Within GFN1-xTB (tight binding), HgCuAgI4 in P222 ((100) in-plane biaxial strain of +2.4%, no out-of-plane cell relaxation) is found to have an energy relative to the unstrained cell of 4.844 meV/atom and a mean in-plane stress, positive in tension of 0.855 GPa. When ZnS (cubic, F-43m) is measured, the static permittivity is 8.2 (single crystal, free (constant stress)). 4H-zinc sulphide was studied in DFT-PBEsol, where its static permittivity equals 9.0.